Calculated properties

| formula | symmetry | case | method | remark | result | lab value |
|---|---|---|---|---|---|---|
| HfSe2 | P6_3/mmc, no. 194 | - | rVV10 | - | mean atomic volume 26 Å³ per atom | - |
| CuAuRe2O8 | I-4, no. 82 | - | DFT-LDA | doubtful: it includes the strain energy of another functional's geometry | heat of formation -1.3 eV atom⁻¹ | - |
| CrFe4 | C2/m, no. 12 | +3.6% uniaxial strain along [001] | MACE-MPA-0 (machine-learned potential) | - | mean atomic volume 12 Å³ per atom | - |
| ZrTaAlC | P-3m1, no. 164 | - | PET-OMat-S (machine-learned potential) | - | c44 106.7 GPa | - |
| Nb2W2Mo | I4/mmm, no. 139 | - | SCAN | - | average DOS within approximately ±0.2 eV of the Fermi level 0.508 states/eV per atom | - |
| Ti3PtSi4 | Pm, no. 6 | +2% biaxial strain in the (001) plane, other dimensions held | DFT (PBE) | - | average DOS within approximately ±0.2 eV of the Fermi level 0.653 states/eV per atom | - |
| NbZrCN | P4/mmm, no. 123 | - | DFT (PBEsol) | - | electronic density of states at the Fermi level N(EF) 0.350 states/eV per atom; ⟨vF⟩ 7.913 10⁵ m/s | - |
| ReSTe | - | sheet | DFT (PBEsol) | - | average DOS within approximately ±0.2 eV of the Fermi level 0.745 states/eV per atom | - |
| HfNb2TiO8 | Pm | at 8 GPa | DFT (PBEsol) | - | mean atomic volume 11 Å³ per atom | - |
| ZrSSe | P3m1, no. 156 | - | PET-MAD-S 1.6+D3(BJ) (machine-learned potential) | - | c44 8.66 GPa | - |
| NaCl-type LiI | - | - | DFT-LDA | - | calculated min. direct gap 4.472 eV | band gap = 6.0 eV |
| Si3As4 | P-43m | - | DFT-LDA | - | hole effective mass (harmonic mean over directions) 0.319 m_0; G_Hill 40.11 GPa; Hill-averaged Young's modulus 99.58 GPa; c11 103.8 GPa; c12 44.43 GPa | - |